crystal  space group  case  method  result  observed
La2YCu3O6  C2/m  -  MACE-MPA-0 (machine-learned potential)  E_form -2.48 eV/atom  -
Ag₄Au₄Pt  I4/mmm, No. 139  -  PET-MAD-S 1.6 (machine-learned potential)  lowest zone-center optical phonon frequency (negative if imaginary) 70.89 1/cm  -
NbHf₂Ge₂  P4/mbm, No. 127  -  DFT (PBEsol)  lowest zone-center optical phonon frequency (negative if imaginary) 85.88 1/cm  -
C₅H₉NO₆S  P1̄, No. 2  +3% strain applied along the [001] axis  DD-r2SCANH  computed minimum direct band gap 7.029 eV  -
BaCdTiSe4  P21/m  -  SevenNet-0 (machine-learned potential)  E_form -1.21 eV/atom  -
TaSiC₂  Pmm2, No. 25  -  MACE-MPA-0 (machine-learned potential)  E_form 0.43 eV/atom  -
Ga₃In₃NP₄As  P1, No. 1  biaxial ε∥ = +1.5%, (010) plane  r2SCAN0  computed electronic band gap 1.70 eV  -
KNiO6I  P312  +2.4% uniaxial strain along [0001]  HSE06 hybrid DFT  computed minimum direct band gap 3.269 eV; strain energy per atom 1.401 meV atom⁻¹; uniaxial stress σ (positive in tension) 1.338 GPa  -
Cs3Au2Cl3IBr  I-4m2  -  SCAN+rVV10  computed electronic band gap 0.57 eV  -
LaCaSeS  P4mm, No. 99  -  r2SCAN meta-GGA  elastic constant C33 155.9 GPa; elastic constant C44 27.17 GPa; νH 0.255; longitudinal sound velocity vl (polycrystalline) 5.074 km/s; polycrystalline transverse sound velocity 2.908 km/s; Debye characteristic temperature from elastic data 324.6 K  -
ZnMn2CrO6  R3  +0.75% biaxial strain in the (0001) plane  r2SCAN meta-GGA  largest atomic spin magnetic moment 3.410 Bohr magnetons; strain energy per atom 1.086 meV atom⁻¹; avg. in-plane stress (+ = tension) 2.671 GPa  -
ZnBeGe₂N₄  Aem2, No. 39  -  PET-OMAD-S (machine-learned potential)  polycrystalline transverse sound velocity 4.444 km/s; Debye characteristic temperature from elastic data 675.4 K  -
Tl₃AsS₃  R3m, No. 160  biaxial ε∥ = +1.6%, (0001) plane  LAK  computed minimum direct band gap 1.888 eV  -
CuIn₂GeO₅  P3m1, No. 156  fixed Sc₂CuGeO₅ cell  r2SCAN+rVV10  average nearest-neighbor distance 2.107 Å; avg. NN distance at the In site (3 neighbors) 2.041 Å  -
NiAg  Pmma  no spin  DFT (PBEsol)  a-axis length 4.361 Å; lattice parameter b 2.679 Å; length of lattice vector c 4.617 Å; crystallographic density Dx 10.26 g/cc; average nearest-neighbor distance 2.597 Å  -
GeO₂  C2/m, No. 12  -  r2SCAN+rVV10  E_form -1.71 eV/atom  GeO2 (phase not stated): formation enthalpy = -2 eV/atom (298 K)